At the r2SCAN level, an ordered alloy with Ti on 1 of 16 Ge sites in Ge in Fd-3m (neutral Ge15Ti cell of symmetry F-43m, in shear on (111) along [11-2], other stresses relaxed) shows a true stress in shear at 1.4% strain of 0.47 GPa, a true stress in shear at 3.5% strain of 1.16 GPa, a true stress in shear at 7% strain of 2.23 GPa, a true stress in shear at 10.5% strain of 3.17 GPa, a true stress in shear at 14% strain of 3.93 GPa and a true stress in shear at 17.5% strain of 4.49 GPa.